Computed values

Task: estimate the MPB, on r2SCAN with the gap of HSE06 result for YSb<sub>3</sub>Se<sub>6</sub> (P2<sub>1</sub>/m).
Answer: smallest centre-to-centre separation of a waveguide pair at λ = 1310 nm 840 nm

Q: What does MPB, on r2SCAN with the gap of HSE06 give for MgAs2Se4 (C2/m)?
A: The smallest centre-to-centre separation of a waveguide pair at λ = 1310 nm is 884 nm.

Task: estimate the MPB, on r2SCAN with the gap of HSE06 result for YCu<sub>3</sub>Te<sub>3</sub> (R-3).
Answer: smallest centre-to-centre separation of a waveguide pair at λ = 1310 nm 873 nm

Q: What does MPB, on r2SCAN with the gap of HSE06 give for Cu<sub>2</sub>ZnSiTe<sub>2</sub>S<sub>2</sub> (C2)?
A: The smallest centre-to-centre separation of a waveguide pair at λ = 1310 nm is 1097 nm.

Task: estimate the MPB, on r2SCAN+rVV10 with the gap of HSE06 result for Rb<sub>2</sub>Cu<sub>2</sub>TiTe<sub>4</sub> (P4<sub>2</sub>/mcm).
Answer: smallest centre-to-centre separation of a waveguide pair at λ = 1310 nm 1179 nm

Q: What does MPB, on r2SCAN with the gap of HSE06 give for Sc15Sb17S48 (P1) (gap: HSE06, wavelength: 1310, height: 262)?
A: The smallest centre-to-centre separation of a waveguide pair at λ = 1310 nm is 968 nm.